Task: estimate the strained cells' stresses (r²SCAN+rVV10) result for orthorhombic Y<sub>2</sub>TeSe<sub>2</sub> (Immm) (temperature: 600, carriers: holes, doping: 19).
Answer: longitudinal modulus, as AMSET was given it 76 GPa

Q: What does strained cells' stresses (r²SCAN+rVV10) give for monoclinic Sr<sub>2</sub>Cu<sub>2</sub>ThSe<sub>5</sub> (C2/m)?
A: The longitudinal modulus, as AMSET was given it is 85 GPa.